Simulation summary

We ran r²SCAN on r²SCAN+rVV10 geometries on one H2 molecule in hydrogenated amorphous silicon carbide (SiC:H) with 42% H (modelled as Si40C44H60) (at one cell's lowest site, centred 2.37 Å from the nearest atom of the undisturbed glass, closest contact H to H 2.11 Å) (remark: not checked against measurements; the glass is a bond-switching model) and found that its solution energy (from the free gas, negative if bound) is 0.01 eV.
We ran r²SCAN+rVV10 on one H2 molecule in organosilicate glass (SiCOH) with one methyl group to each Si (modelled as Si22C22O33H66) (at one cell's lowest site, centred 2.46 Å from the nearest atom of the undisturbed glass, closest contact H to H 2.63 Å) (remark: not checked against measurements; the glass is a bond-switching model) and found that its solution energy (from the free gas, negative if bound) is -0.11 eV and its zero-point correction to the solution energy is 0.06 eV.
When W_i in amorphous WSi2 (relaxed from the largest voids, mean over sites) is calculated with r2SCAN (remark: not checked against measurements; a learned potential made the glass; the glass settled further at some sites), the solution energy (against bulk W) is 0.19 eV.
We ran optB86b-vdW on r²SCAN geometries on the Ni_{N} defect in titanium aluminum nitride TiAlN2 in I41/amd (an ordered alloy) (remark: not checked against measurements) and found that its solution energy (against bulk Ni and N2) is 6.83 eV.